Computed values

interstitial C near the interface of SiO2 on the polar faces of 4H-SiC, 6.8 Å into the 4H-SiC from interface 1, the Si face, (0001), of 4H-SiC against SiO2, bonded to 1 C + 2 Si at charge +2, bonded to 1 C + 3 Si at charge -2
functional: r²SCAN
remark: one site in one model; shallow levels aren't counted; a lower state of another sort isn't counted
favored charge state with the Fermi energy at the 4H-SiC VBM: 2 e
most stable charge state when EF lies at the CBM of 4H-SiC: -2 e